Computed values

[r2SCAN+rVV10] clean TiN(100) surface, bis(acetylacetonato)dioxomolybdenum adsorbed, 1.78 nm² cell (remark: crowded by its periodic images; the adsorbed molecule has a nearly broken bond): shortest distance from the molecule's O to the surface's Ti = 1.82 Å, shortest distance from the molecule's Mo to the surface's N = 2.14 Å, elongation of the molecule's most stretched Mo-O bond on adsorption = 144 %, net Bader charge of the adsorbed molecule = -1.85 e